Simulation summary

Within HSE06 + spin-orbit coupling, Se_Si at the a-Ti0.50Si0.50/Si contact (plane 5, site 8, 4 Si neighbours, wide sample 1) is found to have a segregation energy from the bulk of -0.2 eV and a shift of the electron barrier of -0.362 eV. a substitutional gallium dopant at the a-Ti0.50(Si,Ge)0.50-on-Si0.5Ge0.5 contact (wide sample 6, atomic layer 2, Si site 3, neighbouring atoms: 2 Ge and 2 Si) was studied in r²SCAN (unrelaxed), where its segregation energy from the bulk equals -0.2 eV and its shift of the electron barrier equals 0.209 eV.